Calculated properties

## ordered Sc0.5In0.5N, slab model of the (110) surface, t_film ≈ 9 Å, surface ∥ parent {100}_cubic, outermost Sc → Ga
GGA-PBEsol results
DOS within ~0.2 eV of E_F: 0.071 states/eV per atom

## Re in P63/mmc
GGA-PBEsol results
DOS within ~0.2 eV of E_F: 0.707 states/eV per atom
mean Fermi velocity ⟨v_F⟩: 5.446 10⁵ m/s

## bcc molybdenum, (001)-oriented surface, 6.3 Å slab
GGA-PBEsol results
DOS within ~0.2 eV of E_F: 1.274 states/eV per atom

## Hf3C2N, slab model of the (001) surface, about 14 Å thick, with phosphorus in place of the outermost carbon
GGA-PBEsol results
DOS within ~0.2 eV of E_F: 0.502 states/eV per atom

## B2NAs in C2/m
GGA-PBE results
DOS within ~0.2 eV of E_F: 0.142 states/eV per atom

## tetragonal SrAgCoAs2 in #129
GGA-PBE results
DOS within ~0.2 eV of E_F: 0.492 states/eV per atom
modulus of rigidity (Hill average): 40.08 GPa
Young's modulus E in the Hill approximation: 102.9 GPa
elastic stiffness c11: 132.6 GPa
elastic stiffness c12: 49.08 GPa
elastic stiffness c13: 54.91 GPa

## rhombohedral Zr2CN in #166, (11-20)-oriented surface, 9.9 Å slab
rVV10 results
DOS within ~0.2 eV of E_F: 0.419 states/eV per atom

## Pt2GeSi in Pmma, (100) surface, 4.9 Å film
rev-vdW-DF2 results
DOS within ~0.2 eV of E_F: 0.170 states/eV per atom

## monoclinic IrCoGeSi in #4
GGA-PBE results
remark: doubtful
DOS within ~0.2 eV of E_F: 0.258 states/eV per atom

## orthorhombic RhPtO4 in #65, (010)-oriented surface, 12.8 Å slab
GGA-PBEsol results
DOS within ~0.2 eV of E_F: 0.609 states/eV per atom

## cubic Ru2FePb in #225
GGA-PBEsol results
remark: doubtful
DOS within ~0.2 eV of E_F: 0.565 states/eV per atom
spin polarization P close to the Fermi level: 51.37 %

## LiCdPtSn in F-43m, (110) surface, 4.6 Å film
r2SCAN meta-GGA results
remark: doubtful
DOS within ~0.2 eV of E_F: 0.391 states/eV per atom

## orthorhombic SrPb in #63
r2SCAN meta-GGA results
DOS within ~0.2 eV of E_F: 0.379 states/eV per atom
mean Fermi velocity ⟨v_F⟩: 5.301 10⁵ m/s

## tetragonal CoCu2 in #139, (100)-oriented surface, 6.1 Å slab
GGA-PBEsol results
DOS within ~0.2 eV of E_F: 0.866 states/eV per atom
spin polarization P close to the Fermi level: -61.29 %
maximum local spin moment: 1.725 μB

## orthorhombic Ti2CN in #59, (100)-oriented surface, 9.0 Å slab
r2SCAN meta-GGA results
DOS within ~0.2 eV of E_F: 0.404 states/eV per atom

## orthorhombic CoFe in #67
r2SCAN meta-GGA results
DOS within ~0.2 eV of E_F: 0.681 states/eV per atom
mean Fermi velocity ⟨v_F⟩: 4.007 10⁵ m/s
spin polarization P close to the Fermi level: -61.48 %
maximum local spin moment: 2.681 μB
lab value: Fe0.5Co0.5 (B2, Pm-3m): ordered moment 3 μB (for Fe, ordered alloy, approximate value, polarised neutron diffraction)

## orthorhombic CrNbSe4 in #31, ultrathin sheet, number of layers: 1
GGA-PBE results
DOS within ~0.2 eV of E_F: 0.349 states/eV per atom
spin polarization P close to the Fermi level: 8.75 %
maximum local spin moment: 2.869 μB

## IrPtAu2 in P-6m2
DFT-LDA results
DOS within ~0.2 eV of E_F: 1.248 states/eV per atom

## monoclinic AgCuS2 in #14, (010)-oriented surface, 4.8 Å slab
GGA-PBE results
DOS within ~0.2 eV of E_F: 0.706 states/eV per atom

## hexagonal Ba2PtAuAs2 in #187, (11-20)-oriented surface, 6.6 Å slab
vdW-DF-cx results
DOS within ~0.2 eV of E_F: 0.710 states/eV per atom

## hexagonal CdPb in #187, (11-20)-oriented surface, 5.1 Å slab
GGA-PBE results
remark: doubtful
DOS within ~0.2 eV of E_F: 0.515 states/eV per atom

## CoCuSi2, slab model of the (010) surface, thickness ≈ 12 Å, indices referred to the ordered cell, Au substituted for the outermost Cu
r2SCAN meta-GGA results
DOS within ~0.2 eV of E_F: 0.482 states/eV per atom

## tetragonal NaAlGe in #129
r2SCAN meta-GGA results
DOS within ~0.2 eV of E_F: 0.087 states/eV per atom

## cubic GdPd3 in #221, (111)-oriented surface, 9.4 Å slab
GGA-PBE results
remark: doubtful
DOS within ~0.2 eV of E_F: 0.435 states/eV per atom
spin polarization P close to the Fermi level: 4.92 %

## tetragonal CoNiSi4 in #123, (101)-oriented surface, 12.4 Å slab
PW91 results
DOS within ~0.2 eV of E_F: 0.273 states/eV per atom

## L12 NbCo3 in #221
vdW-DF-cx results
DOS within ~0.2 eV of E_F: 1.008 states/eV per atom
mean Fermi velocity ⟨v_F⟩: 2.660 10⁵ m/s

## LiPd in P-6m2, (11-20) surface, 9.6 Å film
GGA-PBE results
remark: doubtful
DOS within ~0.2 eV of E_F: 0.391 states/eV per atom

## CoNiGeSi in P21
r2SCAN+rVV10 results
DOS within ~0.2 eV of E_F: 0.416 states/eV per atom

## orthorhombic ordered W0.5Mo0.5 in #47, (001)-oriented surface, 15.6 Å slab
GGA-PBEsol results
DOS within ~0.2 eV of E_F: 0.655 states/eV per atom

## orthorhombic PtAuSn8 in #21, (010)-oriented surface, 11.8 Å slab
GGA-PBE results
remark: doubtful
DOS within ~0.2 eV of E_F: 0.445 states/eV per atom

## monoclinic Ni3Sn2Sb2 in #12, (001)-oriented surface, 10.2 Å slab
DFT-LDA results
DOS within ~0.2 eV of E_F: 0.469 states/eV per atom

## rhombohedral PtTe in #166, (11-20)-oriented surface, 4.0 Å slab
vdW-DF-C09 results
DOS within ~0.2 eV of E_F: 0.701 states/eV per atom